Simulation summary

LiNbO3-type ZnSnO3 (space group R3c), Pd substituting for Sn, 1 in 8 by PBEsol+DMFT => max. long-lived d moment (PM state) 0.036 μB, maximum short-time (τ = 0) d-shell moment 1.103 μB